Simulation summary

compound	functional	remark	result
amorphous In13Ge10Se61Te16	r2SCAN+rVV10	a learned potential made the glass	ε$_s$ 17.3
a-Si$_{0.82}$Al$_{0.18}$O$_{0.472}$N$_{0.959}$	r²SCAN	a learned potential made the glass	low-frequency dielectric constant 8.095
amorphous 35ZrO$_2$·33SiO$_2$·32TiO$_2$	r²SCAN	a learned potential made the glass	low-frequency dielectric constant 14.334
amorphous In68Sn21Zn11 oxide	r²SCAN	a learned potential made the glass	low-frequency dielectric constant 15.290
amorphous 49.5HfO$_2$·31.2TiO$_2$·7.5Al$_2$O$_3$·11.8SiO$_2$	r²SCAN	a learned potential made the glass	low-frequency dielectric constant 16.598
amorphous 73.5SiO$_2$·18.4ZrO$_2$·8.1Al$_2$O$_3$	r²SCAN	a learned potential made the glass	low-frequency dielectric constant 5.813
a-Si$_{0.79}$La$_{0.21}$O$_{1.355}$N$_{0.36}$	r²SCAN	a learned potential made the glass	low-frequency dielectric constant 9.780
amorphous 56SiO$_2$·25GeO$_2$·12ZnO·7TiO$_2$	r²SCAN	a learned potential made the glass	low-frequency dielectric constant 5.647
amorphous Ge17Se55Te28	r2SCAN+rVV10	a learned potential made the glass	ε$_s$ 15.2
amorphous 88.3SiO$_2$·11.7B$_2$O$_3$	r²SCAN	a learned potential made the glass	low-frequency dielectric constant 3.696
amorphous Hf70Al16Si8Ba6 oxide	r²SCAN	a learned potential made the glass	low-frequency dielectric constant 15.881
amorphous 40.2Nb$_2$O$_5$·42.5TiO$_2$·17.3La$_2$O$_3$	r²SCAN	a learned potential made the glass	low-frequency dielectric constant 25.774
amorphous 63.9Ta$_2$O$_5$·36.1GeO$_2$	r²SCAN	a learned potential made the glass	low-frequency dielectric constant 15.758
amorphous 35.1B$_2$O$_3$·27MgO·18.9CaO·18.9ZrO$_2$	r²SCAN	a learned potential made the glass	low-frequency dielectric constant 9.835
a-Si$_{0.86}$Ca$_{0.08}$B$_{0.06}$O$_{0.285}$N$_{1.07}$	r²SCAN	a learned potential made the glass	low-frequency dielectric constant 8.148
amorphous 35.1In$_2$O$_3$·64.9SnO$_2$	r²SCAN	a learned potential made the glass	low-frequency dielectric constant 15.782
a-As$_7$Se$_{93}$	r²SCAN	a learned potential made the glass	low-frequency dielectric constant 8.384
amorphous Ge42Sb19Se39	r²SCAN	a learned potential made the glass	low-frequency dielectric constant 23.742
amorphous 70SiO$_2$·20GeO$_2$·10SrO	r²SCAN	a learned potential made the glass	low-frequency dielectric constant 5.470
amorphous 78.4HfO$_2$·18.6ZrO$_2$·3.1Y$_2$O$_3$	r²SCAN	a learned potential made the glass	low-frequency dielectric constant 20.716
amorphous 53.8SnO$_2$·17Ga$_2$O$_3$·18.7ZnO·10.5HfO$_2$	r²SCAN	a learned potential made the glass	low-frequency dielectric constant 14.391
amorphous 82Al$_2$O$_3$·18Ta$_2$O$_5$	r²SCAN	a learned potential made the glass	low-frequency dielectric constant 10.086
a-Si$_{27}$B$_{18}$C$_{30}$N$_{25}$ (mass density 2.286 g cm⁻³)	r²SCAN	a learned potential made the glass	low-frequency dielectric constant 8.806
a-Ge$_{28}$As$_{23}$Te$_{30}$Se$_{19}$	r²SCAN	a learned potential made the glass	low-frequency dielectric constant 18.920
amorphous 63SiO$_2$·37GeO$_2$	r²SCAN	a learned potential made the glass	low-frequency dielectric constant 4.458
amorphous 56.2Al$_2$O$_3$·26.6ZrO$_2$·17.2SiO$_2$	r²SCAN	a learned potential made the glass	low-frequency dielectric constant 9.904
amorphous 81.5SiO$_2$·12.7TiO$_2$·5.8P$_2$O$_5$	r²SCAN	a learned potential made the glass	low-frequency dielectric constant 4.523
amorphous 29Al$_2$O$_3$·42.6SrO·28.4HfO$_2$	r²SCAN	a learned potential made the glass	low-frequency dielectric constant 11.617
amorphous Si72C28 at 2.301 g/cm³	r²SCAN	a learned potential made the glass	low-frequency dielectric constant 15.773
amorphous 44.3Al$_2$O$_3$·19.7P$_2$O$_5$·36.1SiO$_2$	r²SCAN	a learned potential made the glass	low-frequency dielectric constant 5.174
amorphous Zn69In31 oxide	r²SCAN	a learned potential made the glass	low-frequency dielectric constant 12.886
a-Si$_{58}$C$_{20}$H$_{22}$ (mass density 1.937 g cm⁻³)	r²SCAN	a learned potential made the glass	low-frequency dielectric constant 9.977